First-principles data

At the r²SCAN level, monoclinic AgPtAuO2 (C2/m, monoclinic) shows a D_calc of 12.41 g/cm³, a cohesive energy of 3.90 eV per atom and a DOS at the Fermi level of 0.064 per eV per atom. At the r2SCAN+U level, orthorhombic AlV2O4 (Imma, orthorhombic) shows an elastic shear modulus of 76 GPa and a modulus of elasticity of 202 GPa. According to r2SCAN+rVV10, Mg2Ti(CN2)N2 (Pm) has a calculated band gap of 2.1 eV. According to G0W0 from HSE06 with spin-orbit coupling, rhombohedral Sb4Se3 (R-3m, rhombohedral) (start: HSE06) has a classification margin from one-shot GW of 0.88 eV, a signed inversion gap at the G0W0 level (negative when bands are inverted) of -1.17 eV and a lasting inversion energy from one-shot GW of -0.88 eV. According to r2SCAN+U+rVV10, CoMo2F12 (P-1) has a bulk modulus K of 23 GPa. According to r2SCAN+U, Mo3O5 (C2/c) has a cell volume per atom of 12 Å^3/atom. At the r²SCAN level, Na2OsF7 (P-3) (remark: the magnetic order is undecided) shows a highest magnetic moment on any atom of 1.42 μ_B, a volume magnetization μ0M of 0.00 T and an E(lowest non-FM order) − E(FM) of -1 meV per magnetic atom. According to r²SCAN, the (021) surface of LiV7As8 (C2/m) has a vacuum work function of 5.0 eV. At the r2SCAN+DMFT at 600 K with a fixed double counting level, tetragonal Sr2CaY2Fe2Nb2As2N6S (I4/mmm, tetragonal) (double counting: fixed, bands: r2scan, kelvin: 600) shows a spectral weight on magnetic ions normalised to the total at the poorer edge of the DMFT energy gap, assigned 0 if there is no gap or a broad band sets it of 0.00 %. At the r2SCAN+U+rVV10 level, monoclinic MgCrC2O6 (C2/c, monoclinic) shows a ΔEf of -1.9 eV per atom. At the r²SCAN level, a (311)-oriented surface of spinel ZnAl2Se4 shows a surface energy γ of 0.5 J/m2. At the r²SCAN level, triclinic Ca3TiOS4 (P-1, triclinic) shows a D_calc of 2.83 g/cm³, an energy above the convex hull of competing phases of 69 meV/atom and a cohesive energy of 5.22 eV per atom. At the r2SCAN+U level, cubic ZnNiO2 (Fd-3m, cubic) shows a bulk modulus K of 203 GPa. At the r²SCAN level, RhRu2O6 (C2/m) shows a D_calc of 7.11 g/cm³, an energy above the convex hull of competing phases of 2 meV/atom, a cohesive energy of 5.03 eV per atom and a DOS at the Fermi level of 0.38 per eV per atom. At the HSE06+D3 level, rhombohedral BN (R3m, rhombohedral) shows a ΔEf of -1.4 eV per atom. Experimentally, BN (hexagonal (graphite-like), P63/mmc) has a formation enthalpy of -254 kJ/mol, or -1.32 eV/atom. At the r2SCAN+DMFT at 600 K with a fixed double counting level, Li2CoH2 (I4/mmm) (double counting: fixed, bands: r2scan, kelvin: 600) shows a spectral weight on magnetic ions normalised to the total at the poorer edge of the DMFT energy gap, assigned 0 if there is no gap or a broad band sets it of 0.00 %. At the r2SCAN+rVV10 level, triclinic GaNbMoO7 (P-1, triclinic) shows a ΔEf of -2.4 eV per atom. At the r²SCAN level, hexagonal MnPdGe (P-62m, hexagonal) shows an elastic shear modulus of 36 GPa and a modulus of elasticity of 97 GPa. According to r2SCAN+rVV10, triclinic Rh2WO7 (P-1, triclinic) (remark: the magnetic order is undecided) has a magnetization M of 0.0 μB per atom. At the r²SCAN level, a (10-2)-oriented surface of monoclinic ZrNb3Mn4Si4 (Pm, monoclinic) shows a surface energy γ of 2.5 J/m2. According to r²SCAN, rhombohedral CaMgTe2 (R-3m, rhombohedral) has a D_calc of 4.52 g/cm³ and a cohesive energy of 3.52 eV per atom. At the r2SCAN+rVV10 level, YMnTe3 (Pnma) shows a D_calc of 6.25 g/cm³, an energy above the convex hull of competing phases of 52 meV/atom, a cohesive energy of 4.09 eV per atom and a DOS at the Fermi level of 0.31 per eV per atom. According to r2SCAN with spin-orbit coupling in second variation, orthorhombic Mn5OsIrGa (Pmm2, orthorhombic) has an orbital magnetic moment of the most magnetic atom (r2SCAN) of 0.029 μ_B. According to r2SCAN+rVV10, MgZrTe3 (P21/m) has a magnetization M of 0.0 μB per atom. At the HSE06 level, cubic Zn6TcO8 (Fm-3m, cubic) shows a calculated min. direct gap of 2.45 eV. According to r2SCAN+rVV10, triclinic MgSc2WTe6 (P-1, triclinic) has a D_calc of 6.32 g/cm³, an energy above the convex hull of competing phases of 54 meV/atom, a cohesive energy of 4.27 eV per atom and a DOS at the Fermi level of 0.16 per eV per atom. At the r2SCAN+U level, trigonal LiBa4MnWTeO12 (P3m1, trigonal) shows a bulk modulus K of 102 GPa. At the r²SCAN level, NaPdZn (P4122) shows a ΔEf of -0.3 eV per atom. According to r²SCAN, SrSn2Se5 (Cmcm) has a calculated min. direct gap of 0.32 eV. According to PBEsol+DMFT at 600 K with a fixed double counting, paramagnetic, Ni2VGe (P63/mmc) (double counting: fixed, bands: pbesol, kelvin: 600) has an energy gap from paramagnetic DMFT of 0.0 eV, a DFT+DMFT mass enhancement factor of 1.47, a Sommerfeld constant per formula unit calculated within DMFT of 13.1 mJ/(mol K²), a largest dynamically screened local magnetic moment along a single axis in the paramagnetic phase (DMFT) of 0.56 μ_B and a maximum root-mean-square z component of the instantaneous local moment in DMFT of 2.04 μ_B. According to HSE06, LiNbO3-type FeScO3 has a HSE06 mean altermagnetic band splitting of 0.033 eV. At the r2SCAN+U level, cubic BeMn3O4 (P-43m, cubic) shows a magnetization M of 0.0 μB per atom.